We ran r2SCAN+rVV10 on Cd₂ThSe₄ (Cccm, no. 66) and found that its cell volume per atom is 25.8 Å^3/atom.